Simulation summary

Q: What does HSE06 give for SrLa2Re4O12 [Pmm2]?
A: The highest magnetic moment on any atom is 1.27 μ_B and the μ_0M_s is 0.00 T.

Task: estimate the r2SCAN result for Ca3Ti3Cu4 [Imma].
Answer: magnetic moment 0.00 μB per atom

Q: What does r2SCAN+rVV10 give for LaBi3O6 [P6/m]?
A: The calculated Eg^dir is 2.07 eV.

Task: estimate the r2SCAN+rVV10 result for YPtTiTe5 [P3].
Answer: magnetic moment 0.00 μB per atom

Task: estimate the HSE06 result for Cs4Pb8Sn [I4mm].
Answer: calculated Eg^dir 1.53 eV

Q: What does r2SCAN give for Ca2CoSn5 [I-42d]?
A: The rigidity modulus is 13 GPa and the Young's modulus of elasticity is 37 GPa.

Q: What does r2SCAN give for Hf6Nb2Mn11 [P-6m2]?
A: The compression modulus is 97 GPa.

Q: What does r2SCAN give for CdV2O6 [Pbcn]?
A: The rigidity modulus is 48 GPa and the Young's modulus of elasticity is 128 GPa.